| Crystal | Space group | System | Method | Remark | Result |
|---|---|---|---|---|---|
| monoclinic HfO2 | P21/c | Ca on Hf's site next to Nb on Hf's site, charge -2, spin 1/2, about C1 symmetry, nucleus: Ca with 7 O at 2.21 to 2.41 Å, part of the defect, 3.26 Å from the atom with the most spin | DD-PBE0 on HSE06 geometries | the isotropic part lacks core polarization | isotropic ⁴³Ca hyperfine coupling a -0.50 MHz; axial ⁴³Ca hyperfine coupling b (A∥ = a + 2b) -0.15 MHz |
| Zn 5-atom cluster on α-cristobalite SiO$_{2}$(101) with 4.9 F per square nanometre | - | putative global minimum, unreacted with the surface | GGA-PBEsol | the same calculation in r2SCAN+rVV10 missed its lab check; a larger cell may hold a lower, longer shape | binding energy per atom against isolated adatoms (positive if bound) 0.36 eV; energy to detach one atom as an isolated adatom 0.33 eV; energy per atom relative to the bulk metal 1.19 eV; binding energy per atom against free atoms (positive if bound) 0.40 eV; energy to split into adsorbed clusters of 3 and 2 atoms 1.17 eV |